Simulation summary

Task: estimate the r2SCAN+SOC result for a substitutional W impurity at the Ti site (W_{Ti}) (site 1 of 3) in trigonal TaTi5C4Si2 in P-3m1, trigonal (1/20 substitution) (remark: doubtful: it includes the strain energy of another functional's geometry).
Answer: substitution energy 1.4 eV

Q: What does DFT (r2SCAN) give for a substitutional Sn impurity at the In site (Sn_{In}) in monoclinic Cu-In compound Cu4In in C2/c, monoclinic (1/6 substitution)?
A: The substitution energy is 0.2 eV.

Task: estimate the r2SCAN+rVV10 result for Zn substituting for Tl in Tl2ZrBr6 in C2/m (1 in 8) (remark: doubtful: it includes the strain energy of another functional's geometry).
Answer: substitution energy 2.4 eV

Task: estimate the hybrid DFT (HSE06) result for a substitutional Sn impurity at the Sb site (Sn_{Sb}) in tetragonal lithium thioantimonate in I-42m, tetragonal (1/8 substitution).
Answer: substitution energy 1.2 eV

Q: What does MACE-MPA-0 (machine-learned potential) give for a substitutional Te impurity at the Br site (Te_{Br}) in cubic lithium bromide in F-43m, cubic (1/27 substitution)?
A: The substitution energy is 3.4 eV.

Q: What does r2SCAN+D4 give for a substitutional Cl impurity at the S site (Cl_{S}) in hexagonal In4Se3S in P6_3mc, hexagonal (1/6 substitution)?
A: The substitution energy is 0.9 eV.

Task: estimate the optPBE-vdW result for a substitutional P impurity at the N site (P_{N}) (next to 4 V and 2 W) in orthorhombic V2W2CN3 in Fmm2, orthorhombic (1/9 substitution) (remark: doubtful: it includes the strain energy of another functional's geometry).
Answer: substitution energy 2.4 eV

Q: What does DFT (r2SCAN) give for a substitutional Zn impurity at the In site (Zn_{In}) (site 1 of 2) in orthorhombic Ca-In compound Ca2In3 in Fdd2, orthorhombic (1/18 substitution)?
A: The substitution energy is 0.6 eV.

Task: estimate the vdW-DF2 result for Fe substituting for Mo in MoNi2Si3 in Pmc21 (1 in 4).
Answer: substitution energy 0.6 eV

Q: What does MACE-MPA-0 (machine-learned potential) give for In substituting for Zn (site 1 of 3) in Mg2Zn3Se2Te3 in Cm (1 in 9)?
A: The substitution energy is 0.7 eV.

Q: What does DFT (r2SCAN) give for a substitutional Zn impurity at the In site (Zn_{In}) (site 1 of 2) in rhombohedral In2PbBr6 (indium lead bromide) in R3, rhombohedral (1/8 substitution)?
A: The substitution energy is 1.2 eV.

Q: What does r2SCAN+rVV10 give for a substitutional Se impurity at the P site (Se_{P}) (site 1 of 3) in trigonal In6N2P3As in P3m1, trigonal (1/9 substitution)?
A: The substitution energy is -0.6 eV.